We ran optB86b-vdW on r²SCAN geometries on vacancy-assisted Si migration in HfN (hafnium(III) nitride) (Fm-3m) (occupying the N lattice site, associated with a missing N atom) (remark: not checked against measurements; activation energies built on it missed their lab check) and found that its barrier to long-range 3D migration is 3.55 eV and its maximum saddle-point energy of the dopant-moving jumps, with the lowest dopant–vacancy pair as zero is 3.55 eV.
We ran r2SCAN meta-GGA on tantalum–silicon divacancy in TaSi2 (tantalum disilicide) (P6_222) (remark: this method missed its lab check on diffusion in compounds; a lower path may exist) and found that its migration barrier perpendicular to the c axis is 2.99 eV, its activation enthalpy of diffusion perpendicular to c, ΔH_f + ΔH_m, at stoichiometry and 300 °C is 6.92 eV, its migration barrier along c is 2.99 eV and its activation energy for diffusion along c (formation + migration), stoichiometric crystal at 300 °C is 6.92 eV.
When the Si adatom on Si-terminated C49 TiSi2(021) (top atoms shifted to the lowest form found in the cut's own cell) is calculated with RPBE (remark: the same calculation in r2SCAN missed its lab check on pure metals' adatoms; a lower path may exist; uses lower magnetic states in which it wasn't relaxed), the migration energy E_m for motion across [100] is 0.98 eV and the Q_⊥ (E_f + E_m) for diffusion perpendicular to [100], stoichiometric crystal at 300 °C is 1.33 eV.
When diffusion of the Ni self-interstitial along the Σ9 (221)[1-10] symmetric tilt grain boundary in CsCl-type NiAl is calculated with RPBE (remark: not checked against measurements; a path might leave an antisite behind; may depend on the cell's width), the E_m along [11-4] is 2.61 eV, the minimum migration barrier over directions, relative to the bulk value is 1.29 eV and the migration barrier in the easiest direction minus the bulk's, plus the segregation energy is -2.34 eV.